Calculated properties

Q: What does PBE+U give for Na₂CrP₂O₈ [#32]?
A: The a-axis lattice constant is 8.272 angstrom, the lattice parameter b is 8.357 angstrom and the lattice parameter c is 5.164 angstrom.

Q: What does PBEsol give for magnesium zinc oxide (Mg₃ZnO₄) [#221] (shear strain of +1.5% between the [001] and [110] directions)?
A: The strain energy is 0.846 meV per atom and the τ is 1.923 GPa.